r2SCAN+rVV10 gives the band of the O-C stretch of CH3 bonded to O (the 2nd highest in wavenumber of 3 such; one mode per cell) at the reacting site before the step O-Hf(OMe)3* + H2S → O-Hf(OMe)2(SH)* + MeOH (earlier: Hf(OMe)4 monomer binds at O-H and loses OMe as MeOH) on hydroxylated α-cristobalite SiO₂(101) (single silanols, 4.9 OH/nm²) (cell covering 1.6 square nanometres) (remark: such values missed their lab check in r2SCAN+rVV10) a band position (harmonic approximation) of 1108 cm-1. rev-vdW-DF2 predicts that the band of the bend of OH bonded to Ga (mixed with the bend of OH bonded to two Zn; one mode per cell) at the reacting site before the step O-H* + O-SiH3* → (O)2SiH2* + H2 (earlier: SiH3(NiPr2) binds at O-H and loses NiPr2 as HNiPr2) on amorphous InGaZnO₄ with 6.9 OH/nm² (cell covering 1.2 square nanometres) (remark: such values missed their lab check in r2SCAN+rVV10; one small patch, and a learned potential made the glass) has a band position (harmonic approximation) of 825 cm-1. rev-vdW-DF2 gives the band of the antisymmetric Si-H stretch of SiH3 bonded to Si (2 modes per cell) at the reacting site after the step SiH3Cl(g) → SiH3* + Cl* (at the two atoms of one dimer (bare Si and bare Si)) on Si(001)-(2×1) surface terminated with hydrogen except at the reaction site (cell covering 2.4 square nanometres) (remark: the product may have lower forms) an intensity-weighted average harmonic wavenumber of 2149 cm-1. DFT-PBEsol gives the band of the bend of OH bonded to two Hf (the 4th highest in wavenumber of 4 such; one mode per cell) at the reacting site after the step O-H* + RuCp2 → O-Ru(C5H5)* + CpH on hydroxylated monoclinic HfO2(-111), with 2.3 terminal OH and 2.3 bridging OH per nm² (1.3 nm² cell) (remark: such values missed their lab check in r2SCAN+rVV10; the product may have lower forms) a band position (harmonic approximation) of 712 cm-1. rev-vdW-DF2 gives the band of the symmetric C-H stretch of CH3 bonded to C (2 modes per cell) at the reacting site after the step Ru(dmbd)(CO)3 → Ru(dmbd)(CO)2* + CO (dmbd = 2,3-dimethylbutadiene) on NH₂/NH-terminated β-Si₃N₄(0001) (6.0 NH₂ nm⁻², 6.0 NH nm⁻²) (cell covering 1.5 square nanometres) (remark: such values missed their lab check in r2SCAN+rVV10; the product may have lower forms) an intensity-weighted average harmonic wavenumber of 2924 cm-1.